Simulation summary

| Formula | System | Method | Remark | Result |
|---|---|---|---|---|
| loss of one H atom from adsorbed CCHCHCHC to the Al/Co-terminated CoAl(110) surface, leaving CCHCHCC* and H* | - | rev-vdW-DF2 | - | carbon-hydrogen distance in the activated complex (bond being broken) 1.55 Å; imaginary frequency of the transition state (magnitude, rigid slab) 847 cm^-1; net QTAIM charge on the adsorbate in the transition state -1.79 e; zero-point energy contribution to the forward activation barrier -0.20 eV |
| the reaction Ru(EtCp)(dmpd)* → Ru(cyclo[C(CHCH3)CHCHCHCH])(dmpd)* + H* on Ru(0001) | dmpd: 2,4-dimethylpentadienyl | rev-vdW-DF2 | - | carbon-hydrogen distance in the activated complex (bond being broken) 1.43 Å; imaginary frequency of the transition state (magnitude, rigid slab) 811 cm^-1; net QTAIM charge on the adsorbate in the transition state -0.07 e; zero-point energy contribution to the forward activation barrier -0.12 eV |
| *Rh(CH2CHCH2)(CO)2 + *O → *Rh(CH2CHCH)(CO)2 + *OH on Rh(111) | - | rev-vdW-DF2 | - | carbon-hydrogen distance in the activated complex (bond being broken) 1.39 Å; dTS(H-O), forming bond 1.24 Å; imaginary frequency of the transition state (magnitude, rigid slab) 1439 cm^-1; net QTAIM charge on the adsorbate in the transition state -0.97 e; zero-point energy contribution to the forward activation barrier -0.21 eV |
| decomposition of surface-bound CH3CHCH to surface-bound CH3CCH and hydrogen adatom on W(110) | - | rev-vdW-DF2 | the saddle is mainly another motion than the bond's breaking | carbon-hydrogen distance in the activated complex (bond being broken) 1.24 Å; imaginary frequency of the transition state (magnitude, rigid slab) 89 cm^-1; net QTAIM charge on the adsorbate in the transition state -1.09 e; zero-point energy contribution to the forward activation barrier -0.03 eV |
| H atom transfer from adsorbed CH3CH2C to the Si-terminated TaSi2(10-12) surface, leaving CH3CHC* | - | rev-vdW-DF2 | - | carbon-hydrogen distance in the activated complex (bond being broken) 1.70 Å; imaginary frequency of the transition state (magnitude, rigid slab) 786 cm^-1; net QTAIM charge on the adsorbate in the transition state -1.54 e; zero-point energy contribution to the forward activation barrier -0.17 eV |
| the reaction NiCp2* → Ni(cyclo[CCHCHCHCH])(Cp)* + H* on Ni/Si-terminated NiSi(111) precovered with 2.6 H per nm² | 1.54 nm² cell | rev-vdW-DF2 | - | carbon-hydrogen distance in the activated complex (bond being broken) 1.55 Å; imaginary frequency of the transition state (magnitude, rigid slab) 852 cm^-1; net QTAIM charge on the adsorbate in the transition state -0.67 e; zero-point energy contribution to the forward activation barrier -0.20 eV |
| decomposition of surface-bound CH3C(C)CH3 to surface-bound CH3C(C)CH2 and hydrogen adatom on Mo(110) | - | rev-vdW-DF2 | - | carbon-hydrogen distance in the activated complex (bond being broken) 1.45 Å; imaginary frequency of the transition state (magnitude, rigid slab) 874 cm^-1; net QTAIM charge on the adsorbate in the transition state -1.12 e; zero-point energy contribution to the forward activation barrier -0.13 eV |
| CH3C(C)CH2(ads) → CH3C(C)CH(ads) + H(ads) on Al-terminated γ-TiAl(110) | - | rev-vdW-DF2 | - | carbon-hydrogen distance in the activated complex (bond being broken) 1.44 Å; imaginary frequency of the transition state (magnitude, rigid slab) 747 cm^-1; net QTAIM charge on the adsorbate in the transition state -3.01 e; zero-point energy contribution to the forward activation barrier -0.16 eV |
| *CH3 + *O → *CH2 + *OH on Co(0001) | - | rev-vdW-DF2 | - | carbon-hydrogen distance in the activated complex (bond being broken) 1.48 Å; dTS(H-O), forming bond 1.24 Å; imaginary frequency of the transition state (magnitude, rigid slab) 1541 cm^-1; net QTAIM charge on the adsorbate in the transition state -1.16 e; zero-point energy contribution to the forward activation barrier -0.14 eV |
| the reaction cyclo[C(CH2)CHCHCHCH]* + O* → cyclo[C(CH)CHCHCHCH]* + OH* on Ir(111) | - | rev-vdW-DF2 | - | carbon-hydrogen distance in the activated complex (bond being broken) 1.50 Å; dTS(H-O), forming bond 1.15 Å; imaginary frequency of the transition state (magnitude, rigid slab) 1092 cm^-1; net QTAIM charge on the adsorbate in the transition state -0.77 e; zero-point energy contribution to the forward activation barrier -0.17 eV |
| cyclo[CCCHCHCHCH](ads) → cyclo[CCCCHCHCH](ads) + H(ads) over Al-terminated RuAl (100) | - | rev-vdW-DF2 | - | carbon-hydrogen distance in the activated complex (bond being broken) 1.47 Å; imaginary frequency of the transition state (magnitude, rigid slab) 1266 cm^-1; net QTAIM charge on the adsorbate in the transition state -2.05 e; zero-point energy contribution to the forward activation barrier -0.19 eV |
| dissociation of adsorbed CH3CHCH2 into adsorbed CH3CHCH and adsorbed H on the Si-terminated (021) surface of C49-TiSi2 (indexed with a < c < b) | - | rev-vdW-DF2 | the barrier may be too low, as DFT didn't follow the whole path | carbon-hydrogen distance in the activated complex (bond being broken) 1.79 Å; imaginary frequency of the transition state (magnitude, rigid slab) 59 cm^-1; net QTAIM charge on the adsorbate in the transition state -1.90 e; zero-point energy contribution to the forward activation barrier -0.18 eV |